Within r2SCAN+SOC, the neutral point defect V_Zn in triclinic Cd2HgZnS4 (P1) (pure-element reservoirs, 32-atom supercell) (remark: doubtful: it includes the strain energy of another functional's geometry) is found to have a formation enthalpy of 4.41 eV. The neutral point defect F_i in trigonal Rb2TcF6 (P-3m1) (pure-element reservoirs, 27-atom supercell) was studied in PET-MAD-S 1.6 (machine-learned potential), where its formation enthalpy equals -1.93 eV. The neutral point defect V_O (site 4 of 6) in triclinic KZnB3O6 (P-1) (pure-element reservoirs, 44-atom supercell) was studied in DFT-LDA (remark: doubtful: it includes the strain energy of another functional's geometry), where its formation enthalpy equals 6.41 eV. Within r2SCAN meta-GGA, the neutral point defect V_C in trigonal Si3C (P-3m1) (supercell of 32 atoms, under silicon-rich conditions) is found to have a formation enthalpy of 0.67 eV. Within GGA-PBEsol, the neutral point defect V_Sr in monoclinic SrPb2O2Cl2 (C2/m) (pure-element reservoirs, 28-atom supercell) (remark: doubtful: it includes the strain energy of another functional's geometry) is found to have a formation enthalpy of 7.37 eV. Within HSE06 hybrid DFT, the neutral point defect V_Sb in monoclinic Pd6AuSb2 (C2/m) (pure-element reservoirs, 36-atom supercell) (remark: doubtful: it includes the strain energy of another functional's geometry) is found to have a formation enthalpy of 2.52 eV. Within PET-MAD-S 1.6 (machine-learned potential), the neutral point defect V_La in tetragonal La2GaAl7 (P-4m2) (pure-element reservoirs, 30-atom supercell) is found to have a formation enthalpy of 3.74 eV. The neutral point defect Ni_Cu (site 2 of 2) in tetragonal Ti2IrNiCu2Al2 (P-4m2) (pure-element reservoirs, 32-atom supercell) was studied in r2SCAN+rVV10, where its formation enthalpy equals -0.45 eV. The neutral point defect V_F (next to 1 Li) in tetragonal Li2CaHfF8 (I-4) (pure-element reservoirs, 24-atom supercell) was studied in r2SCAN meta-GGA, where its formation enthalpy equals 6.84 eV. A neutral O vacancy (4-fold site) in LiSc2TaO6 (R3) (70-atom cell, from the pure elements) was studied in GGA-PBEsol, where its formation enthalpy equals 6.24 eV. Within SevenNet-0 (machine-learned potential), the neutral point defect Ti_Ga (site 1 of 2) in hexagonal TiGa6 (P63/mmc) (supercell of 28 atoms, under gallium-rich conditions) is found to have a formation enthalpy of 1.26 eV. A neutral Na vacancy in CsNaTlBi (R3m) (32-atom cell, from the pure elements) was studied in DFT-LDA (remark: doubtful: it includes the strain energy of another functional's geometry), where its formation enthalpy equals 1.31 eV. Within r2SCAN meta-GGA, the neutral point defect V_Cu in tetragonal Ti6CuZn (P4/mmm) (pure-element reservoirs, 32-atom supercell) is found to have a formation enthalpy of 2.82 eV. Within r2SCAN meta-GGA, a neutral vanadium antisite on the Fe site (site 1 of 3) in orthorhombic V2Fe3Pt3 (Pmmm) (pure-element reservoirs, 32-atom supercell) (remark: doubtful) is found to have a formation enthalpy of 0.39 eV. The neutral point defect S_Cr in tetragonal CuZnCr4S8 (I-4m2) (pure-element reservoirs, 28-atom supercell) was studied in BLYP (remark: doubtful: it includes the strain energy of another functional's geometry), where its formation enthalpy equals 3.93 eV. The neutral point defect Zn_Cu (site 1 of 2) in tetragonal PtCu6Zn (P4/mmm) (pure-element reservoirs, 32-atom supercell) was studied in GGA-PBEsol, where its formation enthalpy equals -0.29 eV. The neutral point defect Sc_i in trigonal BaScIrO6 (P312) (pure-element reservoirs, 27-atom supercell) was studied in GGA-PBEsol, where its formation enthalpy equals -7.89 eV. Within SOGGA11, the neutral point defect Sb_Al (site 3 of 3) in orthorhombic In2Al3As3Sb2 (Imm2) (pure-element reservoirs, 50-atom supercell) is found to have a formation enthalpy of 2.40 eV. Within r2SCAN+rVV10, the neutral point defect V_Sc in tetragonal ScMnPt2 (P4/mmm) (pure-element reservoirs, 32-atom supercell) is found to have a formation enthalpy of 3.10 eV. Within SevenNet-0 (machine-learned potential), the neutral point defect V_Ta in cubic K4Ta3BiO12 (Im-3m) (pure-element reservoirs, 40-atom supercell) is found to have a formation enthalpy of 16.78 eV. Within MACE-MPA-0 (machine-learned potential), the neutral point defect Al_i in monoclinic InGa5AlSb7 (Cm) (pure-element reservoirs, 28-atom supercell) is found to have a formation enthalpy of 1.49 eV. The neutral point defect Se_Sn (site 3 of 3) in trigonal TaSn3S2Se6 (P3m1) (pure-element reservoirs, 48-atom supercell) was studied in r2SCAN meta-GGA (remark: doubtful: it includes the strain energy of another functional's geometry), where its formation enthalpy equals 2.17 eV. Within BEEF-vdW, a neutral Rh interstitial in LaRh2P2 (P3221) (30-atom cell, from the pure elements) (remark: doubtful: it includes the strain energy of another functional's geometry) is found to have a formation enthalpy of 0.40 eV. The neutral point defect V_Cu (site 1 of 2) in monoclinic MgCu2P2O8 (C2) (pure-element reservoirs, 52-atom supercell) was studied in MACE-MPA-0+D3(BJ) (machine-learned potential), where its formation enthalpy equals 1.40 eV.